Simulation summary

With HSE06 with spin-orbit coupling where it matters, over all directions, we obtain for MgZn₂Se₃ (Cmc2₁, orthorhombic) a m_e* of 0.17 m₀. With r2SCAN+rVV10, we obtain for the (11-1) facet of LaCO (C2/m, monoclinic) a surface energy per unit area of 0.76 J m⁻². With r2SCAN, from the optical spectrum, we obtain for Sc5Si6 (Cmmm) a Drude plasma frequency of 3.32 eV. Calculations on the (010) facet of Sc₂AlB₂ (Cmmm, orthorhombic) with r2SCAN yield a surface energy per unit area of 1.58 J m⁻². Calculations on Er₃Ni₆Sn₅ (Immm, orthorhombic) with linear response in r2SCAN yield an electron-phonon coupling constant λ of 0.461. Calculations on Cu₂GaBS₄ (I-4, tetragonal) with an optimally tuned hybrid (PBE-based) yield a tuned fraction of short-range exact exchange of 24.4 % and a second central moment of the Wannier function used in the tuning procedure of 3.79 Å². With HSE06, we obtain for Ag₂CuSbTe₄ (I-42m, tetragonal) a computed electronic band gap of 0.00 eV. Calculations on the (201) surface of Zr2Ti2C3 (C2/m) with r2SCAN yield a surface energy per unit area of 2.18 J m⁻². With Meep, on r2SCAN+rVV10, we obtain for Ti5Se8 (C2/m) a polarization extinction ratio (PER) of the wire grid at 193 nm of 17.8 dB and a 193 nm transmittance as a wire-grid polarizer of 27 %. Calculations on Sc5SbTe5 (C2/m) with r2SCAN+rVV10 yield a volume of 27.0 Å^3/atom. Calculations on Mn₂Fe₃Al₄ (P-3m1, trigonal) with r2SCAN, for the best-conducting or the mean polarisation (remark: above a zero of ε1 at 2.04 eV that is too damped to count) yield a first plasmon energy E_p (best-conducting or mean polarisation) of 18.06 eV. With r2SCAN+rVV10, we obtain for MgPdTe (F-43m, cubic) a theoretical density of 6.75 g/cm^3, an E_compound − E_competing phases of 28 meV/atom, an E_coh per atom of 3.66 eV/atom and a DOS at E_F of 0.03 per eV per atom. Calculations on ScTi2N3 (P-3m1) with r2SCAN yield a formation enthalpy of -2.03 eV/atom. Calculations on Y₂In₂Te (R-3m, rhombohedral) with r2SCAN, from the optical spectrum yield a Drude plasma frequency of 4.13 eV. With HSE06, we obtain for ZnIn₂SnO₆ (R3, rhombohedral) a lattice thermal conductivity along the a axis at 300 K from the Boltzmann transport equation with HSE06 of 6.38 W m-1 K-1, a lattice thermal conductivity along the b axis at 300 K from the Boltzmann transport equation with HSE06 of 6.38 W m-1 K-1, a c-axis κ_l at T = 300 K obtained by solving the BTE at the HSE06 level of 5.83 W m-1 K-1, a HSE06 BTE mean free path Λ_50 at 50% thermal conductivity accumulation at 300 K of 52.2 nm, an average lattice thermal conductivity without isotope scattering at 300 K from the Boltzmann transport equation using HSE06 of 6.24 W m-1 K-1 and a relative contribution of four-phonon processes to the scattering of heat-carrying modes at 300 K, from the Boltzmann transport equation with HSE06 of 11.1 %. Calculations on CuMgInTe₃ (C222₁, orthorhombic) (temperature: 300) with Boltzmann equation in r2SCAN yield a κ_l,avg (300 K, phonon BTE, r2SCAN) of 6.65 W m-1 K-1, a r2SCAN BTE phonon thermal conductivity κ_ph in the direction of poorest heat conduction at 300 K of 5.58 W m-1 K-1, a lattice thermal conductivity anisotropy ratio κ_max/κ_min at 300 K (BTE, r2SCAN) of 1.32, a mean phonon Γ/ω (r2SCAN, 300 K) of 1.4 % and a proportion of κ_L due to wave-like phonon tunnelling at 300 K (Boltzmann equation, r2SCAN) of 1.58 %.